Calculated properties

Cr dissolved in W (wolfram) (No. 223) was studied in optB86b-vdW on r²SCAN geometries (remark: the same calculation in r2SCAN missed its lab check), where its equilibrium activation energy of diffusion as an interstitial, from its most stable site equals 5.93 eV.
Within r²SCAN, an added carbon atom in amorphous Ta4N (in one cell, at the highest saddle of the easiest endless path, with nearby atoms Ta 2.03, Ta 2.04, Ta 2.25, Ta 2.26, Ta 2.28 Å away, without zero-point energy) (remark: not checked against measurements; the glass itself settled at a site, which makes this unsure; for H in metallic glasses such barriers are mostly above the measured ones; a learned potential made the glass) is found to have an activation energy of diffusion of 2.40 eV.
Within r²SCAN, an O atom (bonded to 3 Hf at 2.01 to 2.20 Å; 3.1 Å from the defect's centre; 4.3 Å into the amorphous HfO2 from the electrode's outer plane) at interstitial N (2.2 Å into the amorphous HfO2 from the electrode's outer plane) in a stack of amorphous HfO2 between TiN(001) electrodes (remark: one small model of the interface; the stack has a lower, rebuilt form; includes a wider rearrangement of the stack) is found to have a Bader charge of O (ground state) of -1.31 e and a gain of electrons on the atom with a core hole (in the bands within about 1 eV of the Fermi level) of 0.00.
oxygen transfer to the surface (WOF* → WF* + O*) on tetragonal WSi2(112) with Si termination and an initial O adatom density of 9.6 nm⁻² (1.24 nm² cell) was studied in rev-vdW-DF2 (remark: this method missed its lab check on clean surfaces' barriers; the layer has a lower arrangement that the search missed; the barrier may be too high, as the path starts above the reactants' lowest state; the saddle has no imaginary mode on a rigid slab; the surface itself rearranges; the layer rearranges into a higher form than its reference, and a lower one may exist; the search may have missed a lower arrangement of the layer; may include a further rebuilding of the surface; the barrier may be too low, as DFT didn't follow the whole path), where its energy of the transition state less that on the clean surface, both relative to the gas equals 0.89 eV.
a short-circuited capacitor of tetragonal P4mm BaTiO3(001) with Ni-terminated NiAl(001) electrodes (17 cation planes thick, ending in TiO2, CsCl-type NiAl strained to fit the film, abrupt single-domain model) was studied in PBEsol in Quantum ESPRESSO on r²SCAN+rVV10 geometries (remark: not checked against measurements; carriers spilled into the film in r2SCAN+rVV10, so barriers and fields reflect a pinned band edge, not the interface), where its out-of-plane electric field in the film (negative if it opposes the polarization) equals -1.0 MV/cm.
The band of the Mo-O stretch of O bonded to Mo (the lower in wavenumber of 2 such; one mode per cell) at the reacting site after the step S-H* + MoO2Cl2 → S-MoO2Cl* + HCl on Ge(100)-(2×1), with one SH and one H on each dimer, and every SH on the same side of the row (1.3 nm² cell) was studied in r²SCAN+rVV10 (remark: not checked against measurements; the product may have lower forms), where its infrared intensity (per cell, field normal to the surface) equals 22 km/mol.
polar o-Hf0.5Zr0.5O2 with 6.25% of the cations replaced by Er and 1.56% of the O sites left vacant as compensation (clamped to the polar phase's (001) plane at -2% biaxial strain, in its own lowest orientation, one quasi-random Hf15Zr15Er2O63 cell) was studied in r²SCAN+rVV10, where its volume per cation site equals 33.73 Å³ and its mean in-plane stress (positive if tensile) equals -1.1 GPa.
Within RPBE//rev-vdW-DF2, the decomposition of surface-bound HCOOH to surface-bound HCOO and H on Ir(211) with 9.1 coadsorbed CO per nm² (1.09 nm² cell) (remark: not checked against measurements) is found to have a reaction energy (each species adsorbed separately) of -0.20 eV.
Within RPBE on r²SCAN geometries, one impact of a neutral 50 eV Ar atom on bromine-terminated silicon (100) in the 2×1 reconstruction (one Br at each end of every dimer) (incident at 30° from the normal, on a line that passes 1.73 Å from Br 2.1 Å above the top and 1.54 Å from Si 1.2 Å below the top, slab at 0 K, at the moment of the greatest force on the projectile) (remark: not checked against measurements; one trajectory, not a mean) is found to have a potential energy (relative to the slab at rest and the projectile far away) of 23.82 eV.
Si on Hf's site next to Ta on Hf's site in HfO2 (Pca21) (charge -2, spin 1/2, about C1 symmetry, nucleus: Ta with 7 O at 1.99 to 2.34 Å, part of the defect and with the most spin) was studied in r²SCAN on HSE06 geometries (remark: transition-metal guests' couplings missed their lab check; the electron may be partly the host's own; the orbital term is left out, and may be large; the isotropic part lacks core polarization; in a test radical the isotropic part was over 25% off the all-electron value), where its axial ¹⁸¹Ta hyperfine coupling b (A∥ = a + 2b) equals -63.2 MHz.
Mo on Zn's site in wurtzite ZnO (P63mc) (charge +2, spin 1, about C3v symmetry, nucleus: O with 3 Zn at 1.97 Å and 1 Mo at 2.19 Å, 2.19 Å from the atom with the most spin) was studied in HSE06, where its isotropic ¹⁷O hyperfine coupling a equals 1.77 MHz, its axial ¹⁷O hyperfine coupling b (A∥ = a + 2b) equals 1.39 MHz, its quadrupole coupling eQVzz/h of ¹⁷O equals 0.26 MHz, its field-gradient asymmetry η equals 0.00, its net spin on the atom (in its Voronoi cell) equals 0.034 electrons and its net s spin on the atom (in its PAW sphere) equals -0.001 electrons.
Within HSE06, Al-site Pt (Pt_Al) in B3 aluminium antimonide (with the pure elements as reservoirs) (remark: a hybrid suits this metal reservoir poorly; not checked against measurements) is found to have a formation energy with Fermi level at valence band top (charge -3) of 5.20 eV.
Ta-site Ag (Ag_Ta) in ferroelectric lithium metatantalate was studied in HSE06, where its emission width at 300 K (electron capture at charge -2) equals 0.72 eV.
gaseous TeOBr (name: bromooxotellurium) was studied in binary-encounter-Bethe (BEB) theory on G0W0 levels//ωB97X-D3(BJ) (remark: not checked against measurements), where its electron energy at the peak of the ionization cross section equals 66 eV.
A Zn atom (bonded to 5 O; to 4 O without the defect; 2.77 Å from the defect) at interstitial H (charge -1; as a hydroxyl; nearest metals Zn at 2.4 Å, Zn at 2.5 Å, Zn at 2.6 Å, Zn at 2.8 Å and In at 3.3 Å) in amorphous In-Zn-O with In:Zn = 1:1 was studied in r²SCAN (remark: not checked against measurements; a learned potential made the glass; it may ionize in a larger cell; metals trap two of the electrons, and in HSE06 such forms are almost never as stable as charge +1; without the cell's charged background, about 0.2 eV higher per unit of positive charge; with the core hole its sign may differ), where its initial-state Zn 1s binding-energy shift (relative to its element's mean in the defect-free film) equals -0.19 eV and its initial-state Zn 1s binding-energy shift (relative to the same atom without the defect) equals -0.31 eV.
Ru on Ti's site in rutile TiO2 (P42/mnm) (charge +1, spin 3/2, about D2h symmetry, nucleus: Ru with 6 O at 1.92 to 1.96 Å, part of the defect and with the most spin) was studied in DD-PBE0 on HSE06 geometries (remark: not checked against measurements), where its quadrupole coupling eQVzz/h of ¹⁰¹Ru equals -24.9 MHz.
HfS2 (P-3m1) with V replacing 11.1% of the Hf atoms, i.e. 1.7×10²¹ V atoms per cm³ (bulk layered crystal, periodic array of neutral dopants, at the undoped r2SCAN+rVV10 lattice, no spin-orbit coupling) was studied in HSE06 on r²SCAN+rVV10 geometries (remark: not checked against measurements), where its shift of the valence band edge on doping (aligned at the host's cores) equals 0.037 eV, its spectral weight kept by the valence band edge equals 99 %, its share of the valence band edge on V equals 0.4 % and its spin splitting of the valence band edge (minority minus majority) equals -0.024 eV.
A Zn atom (neighbours O at 1.96, 1.96 and 2.03 Å; H at 1.62 Å; nearest metal In at 2.80 Å; 1.62 Å from the defect) at an O vacancy holding one H (charge -1; as H on metal; the missing O was bonded to 2 In and 2 Zn; nearest metals In at 1.9 Å, Zn at 2.1 Å, Zn at 2.1 Å, In at 2.2 Å and Zn at 3.5 Å) in amorphous In-Zn-O with In:Zn = 1:2 was studied in LAK on r²SCAN geometries (remark: such values missed their lab check; a learned potential made the glass; it may ionize in a larger cell; metals trap two of the electrons, and in HSE06 such forms are almost never as stable as charge +1; the sign means little, as η is near 1), where its quadrupole coupling C_Q of ⁶⁷Zn equals -17.7 MHz and its field-gradient asymmetry η equals 1.
Within HSE06, Al on Ga's site next to interstitial O in InGaZnO4 (P2/m) (with its cations ordered, net spin 0 μB at charge +2 and 1 μB at charge +1) (remark: from an extrapolated curve; such values missed their lab check) is found to have a relaxation energy (charge +2, from the geometry of charge +1) of 2.21 eV and a relaxation energy (charge +1, from the geometry of charge +2) of 4.42 eV.
Within rev-vdW-DF2, a 4-atom Ni cluster on monolayer MoTe2 (lowest form found, unreacted with the surface) (remark: the same calculation in r2SCAN+rVV10 missed its lab check; an atom lies within the surface; rests on an intact structure that is metastable against reacting with the surface; the flat form isn't level) is found to have an energy per atom relative to the bulk metal of 1.03 eV and an energy to split into adsorbed clusters of 2 and 2 atoms of 0.80 eV.
Se on Au's site at the coherent twin boundary on (111) in Au (Fm-3m) was studied in PBEsol on rescaled r²SCAN geometries (VASP) (remark: not checked against measurements; a lower structure may be missing), where its segregation energy (on the site nearest the fault plane, negative if bound) equals -0.052 eV and its segregation energy (on the lowest site near the fault, negative if bound) equals -0.051 eV.
Within PBEsol on HSE06 geometries, the Na-Li pair (Na_Mg–Li_Mg) in rock-salt magnesia (charge -1, spin 1/2, about Cs symmetry, nucleus: Mg with 6 O at 2.03 to 2.12 Å, 2.11 Å from the atom with the most spin) (remark: HSE06, which gave the structure, may spread the hole too far) is found to have a quadrupole coupling eQVzz/h of ²⁵Mg of -2.06 MHz and a net spin on the atom (in its Voronoi cell) of 0.002 electrons.
Within r²SCAN, helium trapped by the tungsten vacancy in WC (tungsten monocarbide) (No. 187) (He next to 6 C and 8 W) is found to have a vibrational energy ħω of He in the fixed host (lowest of three modes) of 68 meV, a vibrational energy ħω of He in the fixed host (middle of three modes) of 68 meV and a vibrational energy ħω of He in the fixed host (highest of three modes) of 85 meV.
Within r²SCAN on r²SCAN+rVV10 geometries, an I atom (bonded to Ti, and to Ru of the surface; one of 2 alike) of intact adsorbed TiI4 on clean Ru(0001) surface (coverage 0.99 per nm²) (remark: partly dissociated, with a bond stretched by over 18%; at best metastable, as a reacted form is lower) is found to have a Bader charge of I (ground state) of -0.44 e, a Bader charge of I (with the core hole, counting its charge) of -0.01 e and an adsorbate's gain of Bader electrons with the core hole (which overstates the charge transfer) of 0.73.
Within LDA + Kubo-Greenwood on PBEsol geometries, Co randomly substituted for Si in Co2Si (dicobalt silicide) (No. 62) (3.1 per 100 lattice sites, or 9% of the Si sites, begun with parallel moments, atoms at rest, averaged over directions) (remark: may be somewhat high, as the method gives the perfect crystal a resistivity too; unreliable and perhaps mostly an artifact, as the method gives even the perfect crystal a sizable resistivity; the host has few or slow carriers, so it may be off severalfold; functionals differ widely on it; any ferromagnetism of this host is weak, and may not be real) is found to have a residual resistivity of one spin channel alone (spin parallel to the starting moments) of 160 μΩ cm and a residual resistivity of one spin channel alone (spin antiparallel to the starting moments) of 320 μΩ cm.
The Si-Cl pair (Si_Al–Cl_O) in corundum (aluminium oxide) (charge -1, spin 1/2, about C1 symmetry, nucleus: Al with 6 O at 1.87 to 2.21 Å, 2.48 Å from the atom with the most spin) was studied in PBEsol on HSE06 geometries (remark: the isotropic part lacks core polarization), where its isotropic ²⁷Al hyperfine coupling a equals 111 MHz and its axial ²⁷Al hyperfine coupling b (A∥ = a + 2b) equals 5.61 MHz.
A Si atom (bonded to 1 O at 1.68 Å and 3 Si at 2.34 to 2.35 Å; 2.0 Å from the defect's centre; 0.7 Å into the Si from the interface) at a regular Si-Si bond with added H (charge +1; 0.1 Å into the Si from the interface) in a stack of SiO2/Si(001) stack was studied in HSE06 (remark: one small model of the interface; the passivant doesn't stay bonded at the defect; the named bond stays whole, and another breaks), where its intrinsic-atomic-orbital (IAO) charge of Si (ground state) equals 0.49 e.
Within r²SCAN, the H-vacancy pair (H_i–V_Te) in sphalerite-type cadmium(II) telluride (in its lowest form at each charge) (remark: the pair may not be bound; one charge would lose its carrier to a band; not checked against measurements) is found to have a transition level above valence band (+3/+1) of -0.25 eV, a pressure coefficient of the transition level's height above the valence band (+3/+1) of -194 meV/GPa and a pressure coefficient of the transition level's depth below the conduction band (+3/+1) of 274 meV/GPa.
An O atom (in C4H10AlO3; bonded to O and C; accepting an H bond from O) of the adsorbed product of the step O-AlEt2* + O3 → O-AlEt(CH2CH2-OOOH)* (earlier: AlEt3 monomer binds at O-H and loses Et as C2H6) on (101) face of alpha-cristobalite SiO2 carrying 4.9 hydroxyls per square nanometre as single silanols (coverage 0.61 per nm²) was studied in r²SCAN on r²SCAN+rVV10 geometries (remark: the product may have lower forms), where its Bader charge of O (ground state) equals -0.57 e.
Within harmonic transition-state theory on RPBE//rev-vdW-DF2, the reaction MoHCp2* → MoH(Cp)* + (Cp)* on Mo(321) (remark: an adsorbate's ring lies on the surface, and has nearly left its metal) is found to have a log10 of the forward rate constant in s⁻¹ (200 °C) of 11.1, a log10 of the forward rate constant in s⁻¹ (300 °C) of 11.4 and a log10 of the forward rate constant in s⁻¹ (400 °C) of 11.7.
Hf on Pt's site at the 1/2⟨110⟩ edge dislocation in Pt (Fm-3m) (Burgers vector 1/2⟨110⟩, line along ⟨112⟩, glide plane (111), one defect per 9.6 Å of line) was studied in PBEsol, where its distance from Hf to its nearest atom (at the core) equals 2.75 Å, its Löwdin charge of Hf (at the core) equals 0.12 e, its distance of its best site from the core's centre equals 3.3 Å and its excess Voronoi volume of its best site in the clean core equals 4.5 %.
Within r²SCAN on HSE06 geometries, C on B's site next to a vacancy of B in h-BN (P63/mmc) (at the measured lattice, charge 0, spin 1, about Cs symmetry, nucleus: N with 2 B at 1.39 to 1.41 Å, 2.73 Å from the atom with the most spin) (remark: not fully relaxed) is found to have a quadrupole coupling eQVzz/h of ¹⁴N of 3.24 MHz and a net spin on the atom (in its Voronoi cell) of 0.730 electrons.